{"compound": "Rh5V4", "system": "slab cut parallel to the (100) plane, about 8 Å thick ({110} on the underlying cubic axes), with Co for the outermost Rh", "method": "PBEsol", "net magnetization [μB/atom]": 0.09}
{"compound": "trigonal FeO6Pd2", "space_group": "P-31m", "system": "freestanding sheet, 2 layers", "method": "HSE06", "net magnetization [μB/atom]": 0.22}
{"compound": "orthorhombic Co6Mn5Si(001) surface", "space_group": "Immm", "system": "5.9 Å film", "method": "PBEsol", "net magnetization [μB/atom]": 1.68}
{"compound": "monoclinic EuKO3Pd(100) surface", "space_group": "C2/m", "system": "6.3 Å film", "method": "r²SCAN", "net magnetization [μB/atom]": 1.00}